Relaxed structures from a DFT study of CHC adsorbed on Si-terminated NiSi2(111) precovered with 15.6 Si per nm²

They can include metastable forms and reference structures, such as a clean host or a free molecule. Learned potentials proposed many of the starting structures, and made any amorphous part.

A slab (C2HNi36Si90), relaxed in rev-vdW-DF2 with the first 54 atoms held:
129
Lattice="11.5344 0 0 -5.7672 9.9891 0 0 0 30" pbc="T T F"
Si 0 2.22 6
Si 3.845 2.22 6
Si 7.69 2.22 6
Si -1.922 5.55 6
Si 1.922 5.55 6
Si 5.767 5.55 6
Si -3.845 8.879 6
Si 0 8.879 6
Si 3.845 8.879 6
Ni 1.922 1.11 6.785
Ni 5.767 1.11 6.785
Ni 9.612 1.11 6.785
Ni 0 4.44 6.785
Ni 3.845 4.44 6.785
Ni 7.69 4.44 6.785
Ni -1.922 7.769 6.785
Ni 1.922 7.769 6.785
Ni 5.767 7.769 6.785
Si 0 0 7.57
Si 3.845 0 7.57
Si 7.69 0 7.57
Si -1.922 3.33 7.57
Si 1.922 3.33 7.57
Si 5.767 3.33 7.57
Si -3.845 6.659 7.57
Si 0 6.659 7.57
Si 3.845 6.659 7.57
Si 1.922 1.11 9.139
Si 5.767 1.11 9.139
Si 9.612 1.11 9.139
Si 0 4.44 9.139
Si 3.845 4.44 9.139
Si 7.69 4.44 9.139
Si -1.922 7.769 9.139
Si 1.922 7.769 9.139
Si 5.767 7.769 9.139
Ni 0 0 9.924
Ni 3.845 0 9.924
Ni 7.69 0 9.924
Ni -1.922 3.33 9.924
Ni 1.922 3.33 9.924
Ni 5.767 3.33 9.924
Ni -3.845 6.659 9.924
Ni 0 6.659 9.924
Ni 3.845 6.659 9.924
Si 0 2.22 10.709
Si 3.845 2.22 10.709
Si 7.69 2.22 10.709
Si -1.922 5.55 10.709
Si 1.922 5.55 10.709
Si 5.767 5.55 10.709
Si -3.845 8.879 10.709
Si 0 8.879 10.709
Si 3.845 8.879 10.709
Si -1.89 3.311 12.282
Si 1.948 3.315 12.286
Si 5.783 3.31 12.279
Si -3.82 6.656 12.279
Si 0.04 6.653 12.262
Si 3.858 6.652 12.26
Si -5.742 9.974 12.286
Si -1.896 9.974 12.287
Si 1.948 9.958 12.262
Ni 0.02 2.208 13.096
Ni 3.875 2.204 13.094
Ni 7.712 2.168 13.058
Ni 1.948 5.55 13.058
Ni -1.867 5.556 13.058
Ni 5.764 5.551 13.051
Ni -3.816 8.861 13.094
Ni 0.04 8.856 13.06
Ni 3.858 8.857 13.058
Si 7.713 4.426 13.658
Si 1.948 1.095 13.894
Si 5.789 1.068 13.874
Si 9.643 1.069 13.868
Si 0.05 4.433 13.868
Si 3.85 4.432 13.863
Si -1.875 7.771 13.874
Si 1.952 7.752 13.898
Si 5.777 7.769 13.863
Si 7.731 2.148 15.404
Si -1.839 5.55 15.404
Si 1.965 5.543 15.414
Si 5.773 5.546 15.396
Si 0.059 8.845 15.417
Si 3.872 8.845 15.414
Si 0.034 2.2 15.458
Si 3.897 2.199 15.458
Si -3.8 8.844 15.458
Ni 7.739 4.411 15.884
Ni 9.657 1.052 16.242
Ni 0.073 4.43 16.242
Ni 3.862 4.426 16.235
Ni 5.788 7.761 16.235
Ni 5.813 1.049 16.251
Ni 1.968 1.084 16.263
Ni 1.971 7.741 16.288
Ni -1.847 7.76 16.251
Si 5.907 3.357 16.763
Si 9.568 3.355 16.768
Si 7.736 6.525 16.763
Si 1.967 3.3 17.012
Si 0.044 6.63 17.026
Si 3.897 6.629 17.02
Si -5.719 9.966 17.012
Si -1.883 9.966 17.019
Si 1.97 9.966 17.026
Si 5.782 0.995 18.702
Si 9.63 1 18.69
Si 1.934 1.103 18.683
Si 0.105 4.479 18.69
Si 3.763 4.481 18.687
Si -1.816 7.814 18.702
Si 1.938 7.76 18.697
Si 5.69 7.819 18.687
Si 5.812 3.339 19.094
Si 9.6 3.336 19.105
Si 7.704 6.616 19.094
Si 1.94 3.314 19.698
Si 0.056 6.666 19.702
Si 3.831 6.667 19.689
Si 1.944 9.937 19.702
Si -5.745 9.982 19.698
Si -1.911 9.982 19.716
Si 7.703 4.432 19.999
C 7.706 4.43 21.816
C 7.712 4.43 23.033
H 7.718 4.428 24.104

A slab (C2HNi36Si90), relaxed in rev-vdW-DF2 with the first 54 atoms held:
129
Lattice="11.5344 0 0 -5.7672 9.9891 0 0 0 30" pbc="T T F"
Si 0 2.22 6
Si 3.845 2.22 6
Si 7.69 2.22 6
Si -1.922 5.55 6
Si 1.922 5.55 6
Si 5.767 5.55 6
Si -3.845 8.879 6
Si 0 8.879 6
Si 3.845 8.879 6
Ni 1.922 1.11 6.785
Ni 5.767 1.11 6.785
Ni 9.612 1.11 6.785
Ni 0 4.44 6.785
Ni 3.845 4.44 6.785
Ni 7.69 4.44 6.785
Ni -1.922 7.769 6.785
Ni 1.922 7.769 6.785
Ni 5.767 7.769 6.785
Si 0 0 7.57
Si 3.845 0 7.57
Si 7.69 0 7.57
Si -1.922 3.33 7.57
Si 1.922 3.33 7.57
Si 5.767 3.33 7.57
Si -3.845 6.659 7.57
Si 0 6.659 7.57
Si 3.845 6.659 7.57
Si 1.922 1.11 9.139
Si 5.767 1.11 9.139
Si 9.612 1.11 9.139
Si 0 4.44 9.139
Si 3.845 4.44 9.139
Si 7.69 4.44 9.139
Si -1.922 7.769 9.139
Si 1.922 7.769 9.139
Si 5.767 7.769 9.139
Ni 0 0 9.924
Ni 3.845 0 9.924
Ni 7.69 0 9.924
Ni -1.922 3.33 9.924
Ni 1.922 3.33 9.924
Ni 5.767 3.33 9.924
Ni -3.845 6.659 9.924
Ni 0 6.659 9.924
Ni 3.845 6.659 9.924
Si 0 2.22 10.709
Si 3.845 2.22 10.709
Si 7.69 2.22 10.709
Si -1.922 5.55 10.709
Si 1.922 5.55 10.709
Si 5.767 5.55 10.709
Si -3.845 8.879 10.709
Si 0 8.879 10.709
Si 3.845 8.879 10.709
Si 7.717 0 12.276
Si -1.901 3.32 12.286
Si 1.948 3.278 12.277
Si 5.798 3.322 12.285
Si 0.023 6.64 12.279
Si 3.876 6.643 12.281
Si -3.815 6.657 12.284
Si -5.737 9.985 12.266
Si -1.895 9.985 12.265
Ni 1.95 5.486 13.025
Ni 0.011 2.195 13.086
Ni 3.888 2.197 13.084
Ni 7.715 2.208 13.085
Ni -1.893 5.547 13.083
Ni 5.796 5.551 13.084
Ni -3.815 8.889 13.051
Ni 0.014 8.882 13.058
Ni 3.888 8.886 13.06
Si 1.95 7.737 13.677
Si 1.951 1.111 13.881
Si 5.807 1.1 13.909
Si 9.628 1.103 13.915
Si 0.02 4.411 13.863
Si 3.884 4.414 13.859
Si 7.718 4.431 13.881
Si -1.908 7.777 13.853
Si 5.813 7.781 13.855
Si 0.013 2.188 15.446
Si 3.923 2.191 15.444
Si 1.966 5.445 15.37
Si -1.874 5.565 15.441
Si 5.81 5.566 15.441
Si -3.795 8.909 15.405
Si 0.063 8.867 15.407
Si 3.884 8.872 15.412
Si 7.736 2.213 15.459
Ni 1.979 7.64 15.899
Ni 1.974 1.114 16.247
Ni 0.028 4.388 16.235
Ni 3.909 4.393 16.231
Ni 7.737 4.442 16.243
Ni -1.89 7.787 16.205
Ni 5.842 7.79 16.206
Ni 5.865 1.062 16.319
Ni 9.612 1.061 16.331
Si 0.094 6.67 16.834
Si 3.859 6.673 16.841
Si 1.968 9.75 16.918
Si 0.051 0.012 16.989
Si 3.895 0.01 16.985
Si -1.894 3.332 17.015
Si 1.971 3.343 16.992
Si 5.83 3.334 17.007
Si -3.793 6.678 16.967
Si 0.06 4.679 18.645
Si 3.832 4.681 18.64
Si -1.946 8.06 18.644
Si 5.84 8.057 18.643
Si 1.952 1.378 18.666
Si 5.777 1.425 18.707
Si 9.663 1.425 18.716
Si 7.716 4.694 18.668
Si 1.955 8.457 18.987
Si 0.09 7.013 19.257
Si 3.822 7.009 19.282
Si 0.053 0.292 19.624
Si 3.862 0.293 19.619
Si 5.76 3.674 19.642
Si -3.814 6.938 19.611
Si 1.954 3.594 19.661
Si -1.855 3.674 19.657
Si 7.721 0.64 19.852
C 7.72 1.139 21.599
C 7.723 1.473 22.77
H 7.724 1.768 23.801

A slab (Ni36Si90), relaxed in rev-vdW-DF2 with the first 54 atoms held:
126
Lattice="11.5344 0 0 -5.7672 9.9891 0 0 0 30" pbc="T T F"
Si 0 2.22 6
Si 3.845 2.22 6
Si 7.69 2.22 6
Si -1.922 5.55 6
Si 1.922 5.55 6
Si 5.767 5.55 6
Si -3.845 8.879 6
Si 0 8.879 6
Si 3.845 8.879 6
Ni 1.922 1.11 6.785
Ni 5.767 1.11 6.785
Ni 9.612 1.11 6.785
Ni 0 4.44 6.785
Ni 3.845 4.44 6.785
Ni 7.69 4.44 6.785
Ni -1.922 7.769 6.785
Ni 1.922 7.769 6.785
Ni 5.767 7.769 6.785
Si 0 0 7.57
Si 3.845 0 7.57
Si 7.69 0 7.57
Si -1.922 3.33 7.57
Si 1.922 3.33 7.57
Si 5.767 3.33 7.57
Si -3.845 6.659 7.57
Si 0 6.659 7.57
Si 3.845 6.659 7.57
Si 1.922 1.11 9.139
Si 5.767 1.11 9.139
Si 9.612 1.11 9.139
Si 0 4.44 9.139
Si 3.845 4.44 9.139
Si 7.69 4.44 9.139
Si -1.922 7.769 9.139
Si 1.922 7.769 9.139
Si 5.767 7.769 9.139
Ni 0 0 9.924
Ni 3.845 0 9.924
Ni 7.69 0 9.924
Ni -1.922 3.33 9.924
Ni 1.922 3.33 9.924
Ni 5.767 3.33 9.924
Ni -3.845 6.659 9.924
Ni 0 6.659 9.924
Ni 3.845 6.659 9.924
Si 0 2.22 10.709
Si 3.845 2.22 10.709
Si 7.69 2.22 10.709
Si -1.922 5.55 10.709
Si 1.922 5.55 10.709
Si 5.767 5.55 10.709
Si -3.845 8.879 10.709
Si 0 8.879 10.709
Si 3.845 8.879 10.709
Si -1.888 3.31 12.277
Si 1.948 3.314 12.289
Si 5.781 3.309 12.275
Si -3.82 6.658 12.275
Si 0.043 6.654 12.264
Si 3.855 6.654 12.263
Si -5.741 9.974 12.289
Si -1.895 9.973 12.289
Si 1.949 9.954 12.264
Ni 7.712 2.166 13.046
Ni -1.864 5.558 13.046
Ni 5.762 5.553 13.041
Ni 0.021 2.207 13.095
Ni 3.874 2.203 13.094
Ni 1.948 5.545 13.066
Ni -3.815 8.863 13.094
Ni 0.038 8.857 13.067
Ni 3.862 8.859 13.066
Si 7.713 4.426 13.643
Si 1.949 1.095 13.894
Si 5.791 1.071 13.876
Si 9.641 1.073 13.869
Si 0.046 4.433 13.869
Si 3.855 4.43 13.865
Si -1.877 7.768 13.876
Si 1.953 7.752 13.899
Si 5.781 7.765 13.865
Si 7.732 2.147 15.389
Si -1.838 5.549 15.389
Si 1.969 5.535 15.429
Si 5.776 5.544 15.382
Si 0.059 8.845 15.431
Si 3.88 8.846 15.429
Si 0.037 2.198 15.46
Si 3.9 2.195 15.459
Si -3.796 8.844 15.459
Ni 7.74 4.41 15.859
Ni 9.657 1.063 16.244
Ni 0.063 4.424 16.244
Ni 3.879 4.418 16.237
Ni 5.803 7.751 16.237
Ni 1.969 1.083 16.252
Ni 5.815 1.06 16.253
Ni 1.975 7.739 16.284
Ni -1.855 7.753 16.253
Si 5.923 3.362 16.772
Si 9.557 3.361 16.771
Si 7.739 6.508 16.772
Si 1.97 3.304 17.006
Si 0.039 6.625 17.033
Si 3.909 6.622 17.026
Si -5.722 9.961 17.006
Si -1.877 9.963 17.018
Si 1.972 9.972 17.033
Si 1.953 1.092 18.678
Si 5.804 1.058 18.703
Si 9.637 1.065 18.693
Si 0.052 4.44 18.693
Si 3.85 4.439 18.689
Si 1.957 7.749 18.689
Si -1.859 7.763 18.703
Si 5.77 7.764 18.689
Si 5.985 3.415 19.115
Si 9.454 3.421 19.114
Si 7.725 6.428 19.115
Si 1.956 3.318 19.633
Si 3.862 6.649 19.648
Si -5.741 9.966 19.633
Si 0.061 6.65 19.661
Si 1.961 9.941 19.661
Si -1.883 9.967 19.659
Si 7.718 4.423 20.453
